First-principles data

(010)-oriented β-Ga2O3 with a hydroxylated surface (terminal OH: 5.8 × 10¹⁴ cm⁻², bridging OH: 5.8 × 10¹⁴ cm⁻²), surface Ga atom (bonded to 3 O, and to N of the adsorbate; 1.6 Å below the adsorbate-free surface's top heavy atom) beside the adsorbed product of the step OH* + N2H4 → NHNH2* + H2O, areal coverage of 0.73 per square nanometer by HSE06 ΔSCF on r2SCAN+rVV10 geometries (remark: its lab check passed, but had no case like this; its calibration, in a metal, may not carry over; the product may have lower forms) → core-level Ga 2p3/2 binding energy (from the vacuum level of the adsorbate-free surface, calibrated to one measured line) 1122.50 eV